Task: estimate the r²SCAN result for Au1 B1 Ca1 Pt2 (space group P4/nmm).
Answer: ρ_ph(300 K) along the best-conducting direction (r2SCAN) 15.80 μΩ cm

Q: What does r²SCAN give for a B2 Mo4 Ta5(151) slab (space group Cmmm)?
A: The workfunction is 4.08 eV.

Q: What does r²SCAN give for Y4Ga2N (space group I4/mmm)?
A: The formation energy per atom is -0.94 eV/atom.

Q: What does r2SCAN+U give for As1 O5 V1 (space group Cc)?
A: The bulk elastic modulus is 53 GPa.

Q: What does r2SCAN+U give for MgNiMnF6 (space group P21/c)?
A: The V/N is 11.5 Å³/atom.

Task: estimate the r²SCAN result for N2 Zr3 (space group R-3c).
Answer: ρ(300 K) for 8 nm × 8 nm wire (r2SCAN, SOC-corrected where applicable) 42.0 μΩ cm, Drude relaxation time at 300 K (r2SCAN, with any spin-orbit correction) 11.6 fs, r2SCAN Ziman electron-phonon resistivity at 77 K, SOC-corrected where applicable 4.46 μΩ cm, Drude plasma frequency from r2SCAN, SOC-corrected where applicable 3.08 eV, phonon-limited TCR at 300 K (r2SCAN, including any SOC correction) 0.415 % per K and ρ_max/ρ_min over crystal directions 1.87

Task: estimate the GGA-PBEsol result for half-Heusler MgCuSb.
Answer: shear modulus G 41 GPa and elastic modulus (E) 103 GPa

Task: estimate the r²SCAN result for InSi2P (space group Pca21).
Answer: electronic part of the relative permittivity (ε_el) 11.24

Q: What does r²SCAN give for a spinel MgGa2O4(311) slab (remark: may be polar)?
A: The γ_surf is 1.66 J/m2.

Task: estimate the HSE result for As1 Cd1 Ga1 S1 (space group R3m).
Answer: magnetic moment per atom 0.00 μB per atom

Q: What does r²SCAN give for Ga2 O13 Ti6 (space group C2/m)?
A: The high-frequency dielectric constant ε_∞ (r2SCAN) is 5.76.

Q: What does r²SCAN give for the (111) surface of MnAl3N4 (space group P-43m)?
A: The γ_surf is 2.00 J/m2.